| Compound | Space group | System | Method | Remark | Result |
|---|---|---|---|---|---|
| Re₂Al | I4/mmm | neutral Al antisite on the Re site (Al_Re), Al-rich limit, 27-atom supercell | DFT (PBE) | doubtful: it includes the strain energy of another functional's geometry | formation energy 1.05 eV |
| kesterite-type copper zinc tin selenide | - | neutral Cu antisite on the Sn site (Cu_Sn), 32 atoms per supercell, pure elements as reference | AM05 | doubtful: it includes the strain energy of another functional's geometry | formation energy 1.50 eV |
| ordered Ga₀.₄Al₀.₆P₀.₄As₀.₆(100) slab | Imm2 | 8.0 Å thick film | HSE06+D3(BJ) | - | ionization energy 5.82 eV |
| AlIn3N4 | P-43m | - | PBE+D3 | - | volume 14.2 Å³/atom |